linear response in r2SCAN gives PtPb (P63/mmc) an electron-phonon coupling constant λ (r2SCAN) of 0.74.